{"formula": "a-InGaZnO4 model prepared by cooling at 3 K/ps", "case": "In atom (neighbours O at 2.04, 2.14, 2.28, 2.41 and 2.58 Å; H at 1.78 Å; nearest metal In at 3.14 Å; 1.78 Å from the defect) at an O vacancy with one H 3.6 Å away (charge -1; as H on metal; the missing O was bonded to 2 In and 1 Zn; the metals nearest to the vacant site are Zn at 1.4 Å, Ga at 1.5 Å, In at 2.4 Å, Zn at 2.9 Å and Zn at 3.5 Å)", "xc": "r²SCAN ΔSCF", "remark": "not checked against measurements; a learned potential made the glass; metals trap two of the electrons, and in HSE06 such forms are almost never as stable as charge +1; without the cell's charged background, about 0.2 eV higher per unit of positive charge", "core-electron binding energy shift ΔCEBE of In 3d from the In mean in the defect-free film [eV]": 0.22}
{"formula": "amorphous In-Ga-O with In:Ga = 1:2", "case": "In atom (with a share of the trapped electrons; neighbours O at 2.13, 2.15, 2.16 and 2.18 Å; nearest metal Ga at 2.55 Å; 2.09 Å from the defect) at an O vacancy (charge 0; the missing O was bonded to 2 In and 1 Ga; nearest metals Ga at 1.4 Å, In at 2.1 Å, In at 2.5 Å, Ga at 2.9 Å and Ga at 3.3 Å)", "xc": "HSE06 ΔSCF on r²SCAN geometries", "remark": "not checked against measurements; a learned potential made the glass", "core-electron binding energy shift ΔCEBE of In 3d from the In mean in the defect-free film [eV]": -0.86}
{"formula": "amorphous In-Zn-O with In:Zn = 2:1", "case": "In atom (with a share of the trapped electrons; neighbours O at 2.12, 2.15, 2.18 and 2.20 Å; nearest metal In at 2.77 Å; 4.55 Å from the defect) at interstitial H (charge -1; as a hydroxyl; nearest metals In at 2.5 Å, Zn at 2.5 Å, In at 2.6 Å, In at 2.7 Å and In at 3.0 Å)", "xc": "r²SCAN ΔSCF", "remark": "not checked against measurements; a learned potential made the glass; it may ionize in a larger cell; metals trap two of the electrons, and in HSE06 such forms are almost never as stable as charge +1; without the cell's charged background, about 0.2 eV higher per unit of positive charge", "core-electron binding energy shift ΔCEBE of In 3d from the In mean in the defect-free film [eV]": -0.50}
{"formula": "amorphous In-Ga-O with In:Ga = 3:1", "case": "In atom (with a share of the trapped electrons; neighbours O at 2.04, 2.10, 2.12, 2.24 and 2.37 Å; nearest metal Ga at 3.12 Å; 2.25 Å from the defect) at an O vacancy (charge 0; the missing O was bonded to 2 In and 2 Ga; nearest metals Ga at 1.7 Å, In at 2.3 Å, Ga at 2.4 Å, In at 2.5 Å and Ga at 3.5 Å)", "xc": "LAK ΔSCF on r²SCAN geometries", "remark": "not checked against measurements; a learned potential made the glass; the structure isn't a minimum in HSE06; it may ionize in a larger cell", "core-electron binding energy shift ΔCEBE of In 3d from the In mean in the defect-free film [eV]": -0.21}
{"formula": "amorphous In-Ga-O with In:Ga = 1:1", "case": "metal atom (of those within 4 Å) whose 1s level changes most at an O vacancy (charge +2)", "xc": "r²SCAN ΔSCF", "remark": "not checked against measurements; a learned potential made the glass; without the cell's charged background, about 0.2 eV higher per unit of positive charge; some sites aren't minima in HSE06; some sites include a lasting rearrangement of the glass", "average In 3d chemical shift at 27 indium sites from the mean indium binding energy in the defect-free film [eV]": 0.29, "lowest In 3d chemical shift from the mean indium binding energy in the defect-free film (27 sites where the atom is indium) [eV]": -0.64, "highest indium 3d binding-energy shift among the 27 sites occupied by indium, with that element's mean in the defect-free film taken as zero [eV]": 0.88, "In 3d core-level shift (CLS) averaged over the 4 sites with 4 O as bonded neighbours and referenced to the mean In binding energy in the defect-free film [eV]": 0.59, "In 3d core-level shift (CLS) averaged over the 16 sites with 5 O as bonded neighbours and referenced to the mean In binding energy in the defect-free film [eV]": 0.37, "In 3d core-level shift (CLS) averaged over the 7 sites with 6 O as bonded neighbours and referenced to the mean In binding energy in the defect-free film [eV]": -0.06}
{"formula": "a-In–Ga–Zn–O with cation ratio In:Ga:Zn = 1:2:1", "case": "In atom (with a share of the trapped electrons; neighbours O at 2.10, 2.19, 2.25 and 2.30 Å; nearest metal Ga at 2.67 Å; 1.52 Å from the defect) at an O vacancy with one H 3.5 Å away (charge -1; as H on metal; the missing O was bonded to 1 In and 2 Ga; the metals nearest to the vacant site are In at 1.5 Å, Ga at 1.7 Å, In at 2.6 Å, Ga at 2.9 Å and Ga at 3.2 Å)", "xc": "r²SCAN ΔSCF", "remark": "not checked against measurements; a learned potential made the glass; metals trap two of the electrons, and in HSE06 such forms are almost never as stable as charge +1; without the cell's charged background, about 0.2 eV higher per unit of positive charge", "core-electron binding energy shift ΔCEBE of In 3d from the In mean in the defect-free film [eV]": -0.82}
{"formula": "a-In–Ga–Zn–O with cation ratio In:Ga:Zn = 4:1:1", "case": "metal with a share of the trapped electrons at an O vacancy (charge 0)", "xc": "LAK ΔSCF on r²SCAN geometries", "remark": "not checked against measurements; a learned potential made the glass; some sites may ionize in a larger cell; some sites aren't minima in HSE06; some sites include a lasting rearrangement of the glass", "In 3d core-level shift (CLS) averaged over the 7 sites with 5 O as bonded neighbours and referenced to the mean In binding energy in the defect-free film [eV]": -0.22}
{"formula": "zinc-blende InP", "sg": "F-43m", "case": "Cd on In's site next to a vacancy of P, charge 0, atom: In with 3 P at 2.61 to 2.67 Å and 1 In at 3.19 Å, 2.1 Å from the defect", "xc": "PBEsol ΔSCF on r²SCAN geometries", "remark": "such values missed their lab check, which had only other elements; one k-point can split like atoms by about 0.3 eV", "ΔBE(In 3d) vs. defect-free bulk [eV]": -0.07}
{"formula": "amorphous In-Zn-O with In:Zn = 1:2", "case": "In atom (neighbours O at 2.13, 2.15, 2.17, 2.19 and 2.46 Å; H at 1.84 Å; nearest metal In at 2.98 Å; 1.84 Å from the defect) at an O vacancy holding one H (charge +1; as H on metal; the missing O was bonded to 3 In and 2 Zn; nearest metals Zn at 1.9 Å, In at 2.1 Å, In at 2.5 Å, In at 2.7 Å and Zn at 2.7 Å)", "xc": "LAK ΔSCF on r²SCAN geometries", "remark": "not checked against measurements; a learned potential made the glass; without the cell's charged background, about 0.2 eV higher per unit of positive charge", "core-electron binding energy shift ΔCEBE of In 3d from the In mean in the defect-free film [eV]": -0.14}
{"formula": "a-In–Ga–Zn–O with cation ratio In:Ga:Zn = 3:1:1", "case": "In atom (neighbours O at 2.14, 2.17, 2.25, 2.25 and 2.28 Å; H at 1.84 Å; nearest metal Ga at 3.02 Å; 1.84 Å from the defect) at an O vacancy holding two H (charge +2; as one H on metal and a hydroxyl; the missing O was bonded to 4 In; nearest metals In at 2.1 Å, In at 2.5 Å, In at 2.6 Å, In at 3.1 Å and In at 3.7 Å)", "xc": "HSE06 ΔSCF on r²SCAN geometries", "remark": "not checked against measurements; a learned potential made the glass; without the cell's charged background, about 0.2 eV higher per unit of positive charge", "core-electron binding energy shift ΔCEBE of In 3d from the In mean in the defect-free film [eV]": -0.08}
{"formula": "diamond-cubic Ge", "case": "In-Sb pair (In_Ge–Sb_Ge), at the measured lattice, charge 0, atom: In with 3 Ge at 2.54 Å and 1 Sb at 2.74 Å, part of the defect", "xc": "HSE06 ΔSCF on r²SCAN geometries", "remark": "such values missed their lab check, which had only other elements; one k-point can split like atoms by about 0.3 eV", "In 3d core-level shift with respect to In_Ge in the -1 charge state [eV]": 0.45}
{"formula": "a-In–Ga–Zn–O with cation ratio In:Ga:Zn = 1:4:1", "case": "In atom (with a share of the trapped electrons; neighbours O at 2.05, 2.14, 2.34 and 2.41 Å; nearest metal Ga at 2.78 Å; 1.84 Å from the defect) at an O vacancy (charge 0; the missing O was bonded to 3 In and 1 Ga; nearest metals Ga at 1.6 Å, In at 1.8 Å, In at 2.6 Å, In at 2.7 Å and Ga at 3.2 Å)", "xc": "r²SCAN ΔSCF", "remark": "not checked against measurements; a learned potential made the glass", "core-electron binding energy shift ΔCEBE of In 3d from the In mean in the defect-free film [eV]": 0.13}
{"formula": "amorphous HfO2 on an amorphous InGa3Zn2O8 substrate", "case": "In atom (bonded to 6 O at 2.09 to 2.38 Å; 2.3 Å from the defect's centre; 2.8 Å into the amorphous InGa3Zn2O8 from the interface) at interstitial H (charge +1; 0.9 Å into the amorphous InGa3Zn2O8 from the interface) in a stack", "xc": "HSE06 ΔSCF", "remark": "atoms' shifts narrowly missed their lab check; one small model of the interface", "In 3d BE shift vs. the same atom without the defect [eV]": 0.47}
{"formula": "amorphous In-Zn oxide (In:Zn = 1:1)", "case": "In atom (with a share of the trapped electrons; neighbours O at 2.14, 2.14, 2.22 and 2.52 Å; nearest metal Zn at 2.61 Å; 2.33 Å from the defect) at an O vacancy holding one H (charge -1; as H on metal; the missing O was bonded to 3 In; nearest metals In at 2.1 Å, In at 2.2 Å, In at 2.3 Å, Zn at 3.1 Å and Zn at 3.2 Å)", "xc": "r²SCAN ΔSCF", "remark": "not checked against measurements; a learned potential made the glass; it may ionize in a larger cell; metals trap two of the electrons, and in HSE06 such forms are almost never as stable as charge +1; without the cell's charged background, about 0.2 eV higher per unit of positive charge", "core-electron binding energy shift ΔCEBE of In 3d from the In mean in the defect-free film [eV]": -0.51}
{"formula": "a-In–Ga–Zn–O with cation ratio In:Ga:Zn = 3:2:1", "case": "In atom (neighbours O at 2.08, 2.12, 2.13, 2.33 and 2.38 Å; H at 1.93 Å; nearest metal In at 3.12 Å; 1.93 Å from the defect) at an O vacancy holding one H (charge +1; as H on metal; the missing O was bonded to 3 In and 1 Ga; nearest metals In at 2.1 Å, In at 2.3 Å, In at 2.3 Å, Ga at 2.4 Å and Ga at 3.7 Å)", "xc": "LAK ΔSCF on r²SCAN geometries", "remark": "not checked against measurements; a learned potential made the glass; without the cell's charged background, about 0.2 eV higher per unit of positive charge", "core-electron binding energy shift ΔCEBE of In 3d from the In mean in the defect-free film [eV]": 0.13}
{"formula": "amorphous Al2O3 on an amorphous InGaZnO4 substrate", "case": "In atom (bonded to 5 O at 2.08 to 2.26 Å; 5.6 Å from the defect's centre; 1.1 Å into the amorphous InGaZnO4 from the interface) at an O vacancy with added H (charge +3; 0.4 Å into the amorphous InGaZnO4 from the interface) in a stack", "xc": "PBEsol ΔSCF on HSE06 geometries", "remark": "atoms' shifts narrowly missed their lab check; one small model of the interface; includes a wider rearrangement of the stack; an unsure alignment; atoms move off their sites; the passivant doesn't stay bonded at the defect", "In 3d BE shift vs. the same atom without the defect [eV]": 0.64, "In 3d initial-state shift referenced to the same atom without the defect [eV]": 0.77, "core-hole screening contribution to the In 3d shift with respect to the same atom in the absence of the defect [eV]": -0.13}
{"formula": "amorphous In-Ga-Zn oxide (In:Ga:Zn = 5:1:6)", "case": "In atom (neighbours O at 2.01, 2.06, 2.11 and 2.16 Å; nearest metal Zn at 2.92 Å; 2.59 Å from the defect) at an O vacancy (charge +2; the missing O was bonded to 2 In and 1 Ga; nearest metals Ga at 1.8 Å, In at 2.4 Å, In at 2.6 Å, Zn at 3.2 Å and In at 3.5 Å)", "xc": "r²SCAN ΔSCF", "remark": "not checked against measurements; a learned potential made the glass; without the cell's charged background, about 0.2 eV higher per unit of positive charge", "core-electron binding energy shift ΔCEBE of In 3d from the In mean in the defect-free film [eV]": 0.65}
{"formula": "a-In–Ga–Zn–O with cation ratio In:Ga:Zn = 2:1:2", "case": "In atom (neighbours O at 2.02, 2.13, 2.14, 2.16 and 2.42 Å; nearest metal Zn at 3.17 Å), quenched structure 7, no defects", "xc": "HSE06 ΔSCF on r²SCAN geometries", "remark": "not checked against measurements; a learned potential made the glass", "core-electron binding energy shift ΔCEBE of In 3d from the In mean in the defect-free film [eV]": 0.18}
{"formula": "amorphous In2O3", "case": "In atom (neighbours O at 2.10, 2.11, 2.14, 2.16 and 2.25 Å; nearest metal In at 3.23 Å; 2.61 Å from the defect) at interstitial H (charge +1; as a hydroxyl; nearest metals In at 2.6 Å, In at 2.7 Å, In at 2.7 Å, In at 2.9 Å and In at 2.9 Å)", "xc": "HSE06 ΔSCF on r²SCAN geometries", "remark": "not checked against measurements; a learned potential made the glass; without the cell's charged background, about 0.2 eV higher per unit of positive charge", "core-electron binding energy shift ΔCEBE of In 3d from the In mean in the defect-free film [eV]": 0.30}
{"formula": "amorphous In-Zn oxide (In:Zn = 5:1)", "case": "In atom (neighbours O at 2.06, 2.18 and 2.18 Å; H at 1.71 Å; nearest metal In at 3.39 Å; 1.71 Å from the defect) at interstitial H (charge -1; as H on metal; nearest metals In at 1.7 Å, In at 2.5 Å, In at 3.1 Å, In at 3.3 Å and In at 3.4 Å)", "xc": "r²SCAN ΔSCF", "remark": "not checked against measurements; a learned potential made the glass; usually not the lowest form at this charge; includes a lasting rearrangement of the glass; without the cell's charged background, about 0.2 eV higher per unit of positive charge", "core-electron binding energy shift ΔCEBE of In 3d from the In mean in the defect-free film [eV]": -0.06}
{"formula": "amorphous In-Ga-Zn oxide (In:Ga:Zn = 1:1:4)", "case": "In atom (with a share of the trapped electrons; neighbours O at 2.17, 2.28, 2.29 and 2.44 Å; H at 2.02 Å; nearest metal In at 2.80 Å; 2.02 Å from the defect) at an O vacancy with one H 3.6 Å away (charge -1; as H on metal; the missing O was bonded to 2 In and 2 Zn; the metals nearest to the vacant site are In at 1.8 Å, In at 2.1 Å, Zn at 2.3 Å, Zn at 2.4 Å and In at 3.5 Å)", "xc": "HSE06 ΔSCF on r²SCAN geometries", "remark": "not checked against measurements; a learned potential made the glass; it may ionize in a larger cell; metals trap two of the electrons, and in HSE06 such forms are almost never as stable as charge +1; without the cell's charged background, about 0.2 eV higher per unit of positive charge", "core-electron binding energy shift ΔCEBE of In 3d from the In mean in the defect-free film [eV]": -0.71}
{"formula": "amorphous InGaZnO4 with an amorphous SiO2 overlayer (model #2)", "case": "In atom (bonded to 5 O at 2.05 to 2.16 Å; 3.0 Å from the defect's centre; 1.3 Å into the amorphous InGaZnO4 from the interface) at an O vacancy with added H (charge +1; 0.1 Å into the amorphous SiO2 from the interface) in a stack", "xc": "PBEsol ΔSCF on HSE06 geometries", "remark": "atoms' shifts narrowly missed their lab check; one small model of the interface; includes a wider rearrangement of the stack", "In 3d BE shift vs. the same atom without the defect [eV]": 0.34, "In 3d initial-state shift referenced to the same atom without the defect [eV]": 0.40, "core-hole screening contribution to the In 3d shift with respect to the same atom in the absence of the defect [eV]": -0.06}
{"formula": "a-In–Ga–Zn–O with cation ratio In:Ga:Zn = 2:3:1", "case": "In atom (with a share of the trapped electrons; neighbours O at 2.12, 2.22, 2.30 and 2.40 Å; nearest metal Ga at 2.75 Å; 1.8 Å from the defect) at an O vacancy (charge 0; the missing O was bonded to 1 In, 1 Ga and 1 Zn; nearest metals In at 1.8 Å, Ga at 2.0 Å, Zn at 2.2 Å, In at 3.3 Å and In at 3.5 Å)", "xc": "HSE06 ΔSCF on r²SCAN geometries", "remark": "not checked against measurements; a learned potential made the glass; includes a lasting rearrangement of the glass", "core-electron binding energy shift ΔCEBE of In 3d from the In mean in the defect-free film [eV]": 0.05}